Calculated properties

formula; space group; system; theory; Γ-point frequency of the computational cell's topmost phonon branch [cm^-1]
ZrHfGe2; Pmmm; -; PET-MAD-S 1.6 (machine-learned potential); 246.6
BaO6RuSrTi; P4mm; SL with (m, n) = (1, 1); SevenNet-0 (machine-learned potential); 612.0
MgPbSe2; P6_3mc; -; PET-OMAD-S (machine-learned potential); 270.9
InAlAsBi; Pmm2; -; DFT-PBEsol; 309.7